Calculated properties

formula	space group	functional	result	observed
Li2CaN2	I4/mmm, No. 139	r²SCAN	calculated E_g^dir 2.02 eV	-
Sn3Br2Cl4	Pnma, No. 62	optB86b-vdW	mass density 4.40 g/cm^3; decomposition energy (negative if stable) 3 meV atom⁻¹	-
Au4Al	P213, No. 198	r²SCAN	magnetization M 0.0 Bohr magnetons per atom	-
Mn2IrPt	Fm-3m	GGA-PBE	largest local moment 3.60 μ_B; net magnetization 0.00 T; magnitude of the spin polarization at the Fermi level 0.0 %; energy gain of the FM state over the most stable alternative spin configuration -57 meV per magnetic atom	-
LaOsC	P42/mmc, No. 131	GGA-PBE	V/N 19 Å3/atom	-
Ca2Ir2Be	C2/c, No. 15	r²SCAN	enthalpy of formation -0.4 eV per atom	-
Na7Cu2Cl11	P-1	r²SCAN	mass density 2.35 g/cm^3; decomposition energy (negative if stable) 59 meV atom⁻¹; cohesive energy 3.11 eV per atom	-
Mn2PtAl	I4/mmm	r²SCAN	enthalpy of formation -0.5 eV per atom	-
NaLuCl4	P2/c, No. 13	GGA-PBE	mass density 3.36 g/cm^3; decomposition energy (negative if stable) 4 meV atom⁻¹; cohesive energy 3.97 eV per atom	-
Cs2Pd3Tl3Pb2	R-3m	r²SCAN	enthalpy of formation -0.3 eV per atom	-
Cr2S	Fm-3m	r²SCAN	largest local moment 3.50 μ_B; net magnetization 0.00 T; magnitude of the spin polarization at the Fermi level 0.0 %; energy gain of the FM state over the most stable alternative spin configuration -349 meV per magnetic atom	-
gray antimony (Sb)	-	r²SCAN+rVV10	enthalpy of formation 0.0 eV per atom	Sb (amorphous, IV, explosive): formation enthalpy 2.54 kcal/mol (298 K, relative to crystalline Sb III)
Cd2Al2Te5	P1, No. 1	r²SCAN	enthalpy of formation -0.6 eV per atom	-
Ta2WGeC	Cmcm, No. 63	GGA-PBE	V/N 15 Å3/atom	-
Ga2TiO5	Cmcm	GGA-PBE	enthalpy of formation -2.2 eV per atom	-
Hg2MnTe3	P3m1, No. 156	r²SCAN+rVV10	magnetization M 0.0 Bohr magnetons per atom	-